Calculated properties

bare RuAl(110) surface, ordered monolayer of the phosphonic acid C8H19O3P (R-PO(OH)2 → RPO3* + H2, R = octyl), surface density 3.99 molecules per nm², 1 in each cell; rev-vdW-DF2 (remark: not checked against measurements; r2SCAN+rVV10's magnetism here may be an artefact); grafting energy per molecule from the vapour onto the ungrafted surface (favourable when negative): -2.41 eV; areal reaction energy ΔE/A (uncoated surface and gas as reference, ΔE < 0 favorable): -9.6 eV/nm²; work function Φ of the uncoated substrate: 4.96 eV
amorphous In-Ga-Zn oxide (In:Ga:Zn = 5:1:6), O atom (bonded to 2 In and 1 Zn; to 3 In and 1 Zn without the defect; 2.20 Å from the defect) at interstitial H (charge -1; as H on metal; nearest metals In at 1.8 Å, In at 1.9 Å, In at 2.8 Å, Ga at 3.1 Å and In at 3.5 Å); HSE06 on r2SCAN geometries (remark: such values missed their lab check; a learned potential made the glass; usually not the lowest form at this charge; includes a lasting rearrangement of the glass); C_Q (e²qQ/h) of ¹⁷O: 4.14 MHz
a-In–Ga–Zn–O with cation ratio In:Ga:Zn = 1:1:2, Ga atom (with a share of the trapped electrons; neighbours O at 1.85 and 1.86 Å; nearest metal In at 2.76 Å; 2.73 Å from the defect) at an O vacancy (charge 0; the missing O was bonded to 1 In and 2 Zn; nearest metals Zn at 1.9 Å, Zn at 2.0 Å, Ga at 2.7 Å, In at 2.7 Å and Zn at 3.5 Å); LAK on r2SCAN geometries (remark: such values missed their lab check; a learned potential made the glass); gallium-71 quadrupolar coupling C_Q: 54.3 MHz; η (EFG): 0.44
amorphous SiOCN with 11% H (modelled as Si40O40N18C10H14), reaction Si-N + CH3OH → Si-OCH3 + H-N of one molecule with one Si-N bond, at one 1.78 Å bond picked as typical, with the attacked Si bonded to 1 O, 2 N and 1 C, and the leaving N to 3 Si at angles of 109° and 126° to the bond; PBE0-D3(BJ) on r2SCAN+rVV10 geometries (remark: barely checked against measurements; the glass is a bond-switching model; probably about 0.2 eV too low, to judge by coupled cluster on molecules; the attacked bond doesn't fully break; a higher saddle may lie on the way); barrier height ΔE‡ relative to the infinitely separated molecule and glass: 2.03 eV; ETS − E(lowest state of the molecule beside the bond): 2.21 eV
bare rutile SnO2(110), ordered monolayer of the alcohol C10H5F17O (R-OH → RO* + H*, R = 1H,1H,2H,2H-perfluorodecyl, H* on a surface anion), 1.86 molecules per nm², 2 per cell; r2SCAN+rVV10 on rev-vdW-DF2 geometries (remark: not checked against measurements; sensitive to the slab's thickness); grafting energy per molecule from the vapour onto the ungrafted surface (favourable when negative): -2.97 eV
defect complex V_O + 2 H near the heterointerface of an amorphous HfO2 film on amorphous InGa3Zn2O8, within non-crystalline InGa3Zn2O8, 1.4 Å from interface no. 1; DFT-r2SCAN (remark: one site in one model; the passivant doesn't stay bonded at the defect; this method missed its lab check); harmonic O-H stretching-mode wavenumber (q = +4): 3162 cm⁻¹; anharmonic ν̃(O–H) stretch, charge state +4: 2788 cm⁻¹; harmonic O-D stretch wavenumber at charge state +4: 2302 cm⁻¹; anharmonic fundamental O–²H stretch wavenumber, charge state +4: 2108 cm⁻¹
amorphous In-Ga-Zn oxide (In:Ga:Zn = 2:1:2), O atom (bonded to 1 In, 1 Ga and 1 Zn; to 2 Ga and 1 Zn without the defect; 2.23 Å from the defect) at interstitial H (charge -1; as H on metal; nearest metals Ga at 1.6 Å, Ga at 1.9 Å, Zn at 3.1 Å, In at 3.1 Å and Ga at 3.4 Å); HSE06 on r2SCAN geometries (remark: such values missed their lab check; a learned potential made the glass; usually not the lowest form at this charge; includes a lasting rearrangement of the glass); C_Q (e²qQ/h) of ¹⁷O: 5.38 MHz
α-cristobalite SiO2(101) with 4.9 single silanols per nm², etch step (*O)3Si(SH) + HF(g) + H2O(g) → (*O)3SiF + H2O(g) + H2S(g) (HF replacing SH, with H2O as the proton's relay), 1.63 nm² cell; r2SCAN+rVV10 (remark: this method missed its lab check on barriers); forward barrier from the adsorbed state: 1.22 eV
ordered Hf0.5Zr0.5O2 in Pc, pair made of a Sc-for-Hf substitution and a N-for-O substitution (Sc_Hf–N_O), C1-symmetry defect of charge +2 at a 3-fold coordinated oxygen site, polar orthorhombic structure with alternating (001) layers of hafnium and zirconium; HSE06 at r2SCAN's lattice; average N–O bond length over 2 bonds to the defect N: 1.441 Å
monoclinic hafnia, substitutional Tc impurity at the Hf site, charge -2, spin 1/2, about C1 symmetry, nucleus: O with 3 Hf at 2.08 to 2.12 Å, 2.66 Å from the atom with the most spin; r2SCAN on HSE06 geometries; ¹⁷O CQ: 1.38 MHz; atomic spin population (Voronoi partitioning): 0.042 electrons
P-for-Si substitution at the CoSi2(111)/3C-SiC(111) coincidence-lattice interface with Si/Si terminations, Γ = 1/1.10 atoms/nm², 9:13 interface supercell, twisted by 13.9°, SiC lattice strained 1.5% and 1.5%; DFT-r2SCAN (remark: not checked against measurements; an idealized interface, with no sites tried inside the SiC); free-surface segregation energy from a substitutional site in bulk CoSi2 (negative if bound), solute on the CoSi2 fracture surface: -0.91 eV
intermediate in the aqueous cleavage of the Si-H bond of Si(SiH3)(OH)2-H (a cluster model of silicon) by F⁻ with NH4⁺, 3 further explicit waters, etchant at 1 mol/L, its parts already together, associative path; at this point: adduct; ωB97M-V/SMD//B3LYP-D4; Si(central)–H(leaving) Wiberg index: 0.85; intrinsic atomic orbital partial charge on the central silicon atom: 1.27 e; partial charge on the leaving hydrogen from intrinsic atomic orbital analysis: -0.23 e; bond order (Wiberg) of the new Si–F linkage: 0.37
GaN (gallium(III) nitride), pair made of a P-for-N substitution and a Fe-for-Ga substitution (P_N–Fe_Ga), charge -1, spin 2, about Cs symmetry, nucleus: Ga with 4 N at 1.90 to 1.96 Å, 3.27 Å from the atom with the most spin, mean of 2 alike; PBEsol on HSE06 geometries; ⁶⁹Ga quadrupolar coupling constant CQ: -14.8 MHz; atomic spin population (Voronoi partitioning): 0.008 electrons
(111)-oriented germanium in which every top surface atom carries one H atom, etch step (*Ge)SiH2(OH) → *GeH + SiH(OH)(g) (SiH(OH) leaving), A_cell = 1.25 nm²; HSE06-D3(BJ)//r2SCAN+rVV10 with a CCSD(T) cluster correction (remark: r2SCAN+rVV10 missed its lab check on desorption); ΔE_rxn (to separated products): 2.42 eV
GaF3(01-12) with one added GaF3 unit, reaction Ga* + 3 F* + Zn(C2H5)2(g) → GaF2(C2H5)(g) + ZnF(C2H5)(g) at the added Ga atom (originally bonded to 6 F), 2.01 nm² slab cell; rev-vdW-DF2//r2SCAN+rVV10 (remark: r2SCAN+rVV10 missed its lab check on which materials etch); overall reaction energy per removed atom: 1.38 eV
Wulff shape of zinc blende (F-43m) ZnO, with water at a chemical potential of -1.0 eV from a free molecule's energy at 0 K, built from the faces (110); r2SCAN+rVV10 (remark: not checked against measurements); fractional surface area of the (110) facets: 100 %
the reaction Ir(acac)3* + O* → Ir(CH3C(O)CHC(CH2)O)(acac)2* + OH* on Ir(100), acac: acetylacetonate; rev-vdW-DF2 (remark: the barrier may be too low, as DFT didn't follow the whole path); C-H separation at the saddle point for the dissociating bond: 1.56 Å; hydrogen-oxygen distance in the activated complex (bond being formed): 1.09 Å; modulus of the imaginary harmonic frequency of the transition structure on a rigid slab: 368 cm⁻¹; net Bader charge of the adsorbate at the transition state: -1.03 e; zero-point vibrational energy correction to the forward reaction barrier: -0.11 eV
N3-coordinated Si that takes the place of an Al dangling-bond atom near the interface of Si3N4 deposited on polar-face Al0.25Ga0.75N, in Al0.25Ga0.75N, 0.7 Å from the metal-polar Al0.25Ga0.75N(0001)/Si3N4 interface (no. 1); HISS (remark: one site in one model; one charge is only metastable; the carrier is trapped on other atoms nearby; the same calculation in HSE06 missed its lab check); defect transition level (0/-1) above EV of Al0.25Ga0.75N: 4.94 eV; defect transition level (-1/-2) above EV of Al0.25Ga0.75N: 5.12 eV
ZnTe:Na (F-43m, N_Na = 5.6×10²⁰ cm⁻³, 3.12% of Zn sites), neutral dopants in a periodic supercell, lattice constants fixed at the undoped r2SCAN+rVV10 values, without SOC; TASK on r2SCAN geometries (remark: not checked against measurements); doping-induced valence band edge shift (aligned at the host cores): 0.061 eV; Bloch spectral weight of the VB edge: 95 %; sodium character of the valence band edge: 0.1 %; CBM shift upon doping, with host-core alignment: 0.037 eV; Bloch character retained by the conduction band edge: 89 %; CBM weight on Na: 0.0 %
Cu (copper) in Fm-3m, Ni-S complex formed by replacing two Cu atoms with one Ni and one S, supercell of 108 sites, pair distance 2.21 Å, ideal sites 2.53 Å apart, 4 shared host neighbours; RPBE on rescaled r2SCAN geometries (remark: the same calculation in r2SCAN missed its lab check on indium's pairs in Cu and Ag); binding energy (positive for attraction): 0.118 eV
6-layer stack of BN in Ab Bc Ca Bc Ab Bc stacking, registry given bottom first, anions in caps; optB86b-vdW (remark: not checked against measurements); cell parameter a (kept at the isolated-layer value): 2.510 Å; electrostatic potential jump from the vacuum below to the vacuum above: 138.8 mV; P_2D (out of plane, positive upward): 1.229 pC/m
Zr-doped Sr5Ti4O13 (Ruddlesden-Popper phase, 2 Ti replaced per 2 formula units), lowest arrangement found, stress-free, space group Cc, the ideal Ruddlesden-Popper cell's axes a ≤ b, single domain at 0 K and fixed strain; DFT-PBEsol (remark: the same calculation in r2SCAN+rVV10 missed its lab check; the cell is polar, so this may be a frozen ferroelectric's response); smallest principal value of the zero-frequency dielectric tensor: 35.6; intermediate principal value of the static permittivity tensor: 85.3; largest eigenvalue of the static dielectric tensor: 111
one adsorbed Ni atom on an Nb(110) substrate; DFT-PBEsol (remark: the same calculation in r2SCAN+rVV10 missed its lab check on metal adatoms); Ead, free-atom reference (negative for exothermic adsorption): -5.166 eV
perovskite-phase CaTiO3 with Na occupying 1 of the Ca sites and Nb occupying 1 of the Ti sites in 8 formula units, one special quasirandom structure, stress-free, space group P1; DFT (LDA) (remark: not checked against measurements); computed bandgap: 2.44 eV